DFT results

Within DFT (r2SCAN), the (100) surface plane of monoclinic CaPd₃Si₂ (C2/m, monoclinic) is found to have a γ_surf of 1.20 J m-2.

Within DFT (r2SCAN), the (11-23) surface plane of rhombohedral Ba₂Hf₇O₁₆ (R-3, rhombohedral) is found to have a γ_surf of 0.89 J m-2.

Within DFT (r2SCAN), the (001) surface plane of tetragonal Y₂Hf₂O₅Se₂ (I4/mmm, tetragonal) is found to have a γ_surf of 0.26 J m-2.

Within DFT (r2SCAN), the (100) surface plane of tetragonal PtInGe (P4/nmm, tetragonal) is found to have a γ_surf of 0.94 J m-2.

The (101) surface plane of monoclinic BaPt₂SnBi (P2₁/m, monoclinic) was studied in DFT (r2SCAN), where its γ_surf equals 0.74 J m-2.

The (100) surface plane of orthorhombic CdBe₂Se₃ (Fdd2, orthorhombic) was studied in r2SCAN+rVV10, where its γ_surf equals 0.53 J m-2.

Within DFT (r2SCAN), the (110) surface plane of tetragonal CaCu₄P₂ (P4₂/mnm, tetragonal) is found to have a γ_surf of 1.15 J m-2.

The (010) surface of TiWTc (Cmcm) was studied in DFT (r2SCAN), where its γ_surf equals 2.89 J m-2.

Within DFT (LDA), the (101) surface plane of orthorhombic Cr₂B₃ (Cmcm, orthorhombic) (spin-restricted) is found to have a γ_surf of 2.66 J m-2.

The (10-10) surface of CaZn7O8 (P3m1) was studied in DFT (r2SCAN), where its γ_surf equals 0.94 J m-2.

Within DFT (r2SCAN), the (001) surface of Al11O15N (P1) is found to have a γ_surf of 1.58 J m-2.

Within DFT (r2SCAN), the (10-10) surface plane of hexagonal Fe₆Ge₂Si (P-62m, hexagonal) is found to have a γ_surf of 1.69 J m-2.

Within r2SCAN+rVV10, the (112) surface plane of orthorhombic Cs₂S₃ (Cmc2₁, orthorhombic) is found to have a γ_surf of 0.29 J m-2.

Within DFT (r2SCAN), the (11-23) surface of CrN2 (P63/mmc) (no spin) is found to have a γ_surf of 2.92 J m-2.

Within DFT (r2SCAN), the (111) surface of BaTiO3 (Amm2) (remark: may be polar) is found to have a γ_surf of 1.42 J m-2.

Within DFT-PBEsol, the (210) surface plane of orthorhombic CoGe₂ (Cmce, orthorhombic) (spin-restricted) is found to have a γ_surf of 1.34 J m-2.

Within DFT (r2SCAN), the (10-14) surface of V3Mn3Si2 (R3m) is found to have a γ_surf of 2.11 J m-2.

Within DFT (r2SCAN), the (110) surface plane of clinopyroxene NaScGe₂O₆ is found to have a γ_surf of 0.87 J m-2.

Within r2SCAN+rVV10, the (10-1) surface of Tl4GeS4 (Cc) is found to have a γ_surf of 0.25 J m-2.

Within r2SCAN+U, the (110) surface of MgMo2O4 (Fd-3m) (remark: may be polar) is found to have a γ_surf of 1.89 J m-2.

Within r2SCAN+rVV10, the (130) surface plane of orthorhombic LaGeBi (Cmcm, orthorhombic) is found to have a γ_surf of 0.88 J m-2.

The (11-21) surface of Ba3MgTaNbO9 (P3m1) was studied in DFT (r2SCAN), where its γ_surf equals 1.19 J m-2.

Within DFT (r2SCAN), the (100) surface of ThSe (Fm-3m) is found to have a γ_surf of 0.75 J m-2.

Within DFT (r2SCAN), the (103) surface plane of orthorhombic LaMg₅Ga₂ (Immm, orthorhombic) is found to have a γ_surf of 0.87 J m-2.

Within DFT (r2SCAN), the (100) surface plane of orthorhombic HfTa₅Nb₆ (Immm, orthorhombic) is found to have a γ_surf of 2.28 J m-2.

Within r2SCAN+rVV10, the (102) surface plane of tetragonal RbPb₂Sn₂ (I4/mmm, tetragonal) (remark: perhaps lowered by a distortion) is found to have a γ_surf of 0.40 J m-2.

The (100) surface plane of tetragonal In₄PbBi₃ (I4/mcm, tetragonal) was studied in DFT (r2SCAN), where its γ_surf equals 0.31 J m-2.

The (211) surface plane of tetragonal GdRh₄B₄ (P4₂/nmc, tetragonal) was studied in DFT (r2SCAN), where its γ_surf equals 1.94 J m-2.

Within r2SCAN+rVV10, the (110) surface of KBi2 (Fd-3m) is found to have a γ_surf of 0.39 J m-2.

The (001) surface plane of tetragonal La₅SbTe₃I (I4mm, tetragonal) was studied in r2SCAN+rVV10, where its γ_surf equals 0.48 J m-2.

The (111) surface plane of tetragonal Mo₅Mn (P4/mmm, tetragonal) was studied in DFT (r2SCAN), where its γ_surf equals 3.00 J m-2.

The (100) surface plane of orthorhombic Ba₄BiInO₈ (Cmmm, orthorhombic) was studied in DFT (r2SCAN), where its γ_surf equals 0.87 J m-2.